Simulation summary

## Mo4Ti [No. 166], tantalum substitutional on titanium (Ta_Ti), site fraction 1/7
r2SCAN+SOC results
density of states within about 0.4 eV of the Fermi level: 0.534 states/eV per atom

## Ru2V3(110) surface [No. 123], thickness t = 6.3 Å
HSE results
computed band gap: 0.00 eV

## AgCuMg [No. 129]
PET-MAD-S 1.6 (machine-learned potential) results
energy of formation: -0.08 eV per atom

## ordered Ga0.4Al0.6As(010) surface [No. 8], thickness t = 8.0 Å
HSE results
computed band gap: 1.74 eV

## CsH3Na2 [No. 71], calcium substitutional on sodium (Ca_Na), site fraction 1/18
r²SCAN results
substitution energy: 0.60 eV

## AlAsGa5P5 [No. 156], neutral vacant gallium site (Va_Ga) (site 1 of 5), vs. pure elements, 48 atoms/cell
HSE results
remark: doubtful: it includes the strain energy of another functional's geometry
defect formation energy: 5.05 eV

## Co4NbSi4Ti3 [No. 6]
HSE results
density of states within about 0.4 eV of the Fermi level: 0.447 states/eV per atom
energy of mixing from NbCoSi and TiCoSi in the R-3m structure: 2.051 meV/atom

## GaMg3(111) surface [No. 221], thickness t = 5.0 Å
r²SCAN results
work function: 4.00 eV

## CoGa3Zr2 [No. 194]
r²SCAN results
lattice constant a: 5.214 Å
lattice constant c: 8.116 Å
density: 7.831 g/cm³
mean distance to the nearest neighbour: 2.668 Å
shortest distance between two atoms: 2.522 Å

## BeHg4Te5 [No. 8]
r²SCAN results
computed band gap: 0.00 eV

## HfPt3S8 [No. 12], free-standing 2D crystal, N = 2 layers
HISS results
electron affinity: 4.89 eV

## MgCu4P2 [P42/mnm], (001) surface, 3.7 Å film
r²SCAN results
mean distance to the nearest neighbour: 2.262 Å
distance between the film's outermost nuclei: 3.614 Å
shortest distance between two atoms: 2.231 Å

## Ag2RaS4Sn [No. 23], neutral tin-on-sulfur antisite defect (Sn_S), 32-atom simulation cell
HSE results
computed widest gap near the Fermi level: 0.597 eV
computed gap between filled and empty levels: 0.501 eV

## GaGePt(110) surface [No. 216], thickness t = 8.4 Å
DFT-LDA results
work function: 5.05 eV

## Mn4NbZr [No. 216], lead substitutional on niobium (Pb_Nb), site fraction 1/4
r²SCAN results
remark: doubtful
net spin moment of the cell: 44.93 μB

## CoVO4 [C2/m], (001) surface, 5.9 Å film
PBEsol+U results
work function: 5.70 eV

## PdSiZr(10-10) surface [No. 189], thickness t = 22.8 Å
HSE results
work function: 3.18 eV

## RuAgSn4 [Fmmm], neutral Ag-on-Sn antisite (site 1 of 2), 24-atom cell
r²SCAN results
mean outward shift of the defect site's first shell of neighbours: -0.032 Å
largest shift of a host atom: 0.151 Å

## CuSe3SrY [No. 63]
GGA-PBEsol results
computed widest gap near the Fermi level: 0.934 eV
computed gap between filled and empty levels: 0.934 eV

## tavorite-type FFeLiO4S, neutral vacant sulfur site (Va_S), vs. pure elements, 32 atoms/cell
r²SCAN results
remark: doubtful
defect formation energy: 5.58 eV

## S3Sc4Si [No. 139], selenium substitutional on sulfur (Se_S) (site 1 of 2), site fraction 1/12
DFT-LDA results
density of states within about 0.4 eV of the Fermi level: 0.385 states/eV per atom

## AuAg2In [I-4m2]
r²SCAN results
remark: doubtful: the k-mesh, or the interpolation on it, may be too coarse
lattice constant a: 4.188 Å
lattice constant c: 8.367 Å

## CoSi2Zr6 [No. 157], neutral vacant silicon site (Va_Si), 27-atom simulation cell
HISS results
density of states within about 0.4 eV of the Fermi level: 0.793 states/eV per atom

## GeNiSiTi(100) surface [No. 31], thickness t = 7.7 Å
r²SCAN results
surface energy: 1.24 J/m²